DFT results

Compound, Space group, Case, Functional, Remark, Result
Sr2Ca2Zn2BiAs3, Cm, -, HISS, -, computed band gap 1.21 eV
MgZnTe2 (magnesium zinc telluride), I-42d, "(110) plane strained biaxially by +1%, remaining dimensions unchanged", PET-OMAD-S (machine-learned potential), -, E(ε) − E(0) 1.789 meV per atom; mean in-plane stress (negative in compression) 0.907 GPa
V2CuC (vanadium copper carbide), R-3m, cell parameters taken from V2RhC, GGA-PBEsol, -, room-temperature resistivity 26.9 μΩ cm
Pt-Ni-Au compound Pt3Ni2Au, P4/mmm, pressure: 2.5 GPa, EAM (force field), without LO-TO splitting, highest optical phonon frequency at Γ 240 cm-1
Rb2NaInI4, P2/m, -, LDA, -, computed lowest direct band-gap energy E_dir 2.714 eV
Cd2SnGeP4, I-4, -, PET-MAD-S 1.6 (machine-learned potential), without LO-TO splitting, highest optical phonon frequency at Γ 355 cm-1
Ti3Co4Zn, R-3m, -, r²SCAN, -, magnetization M 0.25 Bohr magnetons per atom
Mo-Hf-Fe-Al compound MoHfFeAl, P4mm, -, GGA-PBEsol, -, magnetization M 0.22 Bohr magnetons per atom
In3Al2P2Sb3, R3m, [1-100] axis strained uniaxially by -1.5%, PET-OMat-S (machine-learned potential), -, E(ε) − E(0) 1.165 meV per atom; uniaxial stress (tension positive) -0.816 GPa
ZrPt3S8, P-3m1, -, r²SCAN+D3(BJ), -, m_e* 0.62 m0
Ca-Ni-Zn-Al compound CaNi3ZnAl, P2/m, -, BLYP, -, atomic volume 15.6 Å^3/atom
LaAg2InO4 (lanthanum silver indium oxide), P-3m1, -, GGA-PBEsol, -, atomic volume 17.0 Å^3/atom
NbCoSi (niobium cobalt silicide), F-43m, -, MS2, -, harmonic mean of the directional hole effective masses 0.579 m0
InGaO3 (indium gallium oxide), Pcca, -, GGA-PBEsol, without LO-TO splitting, highest optical phonon frequency at Γ 801 cm-1
PbSn4Te5 (lead tin telluride), R-3m, -, LAK, -, computed lowest direct band-gap energy E_dir 0.344 eV
Li2InBS4, I-4, -, rSCAN, doubtful: it includes the strain energy of another functional's geometry, formation energy -1.01 eV/atom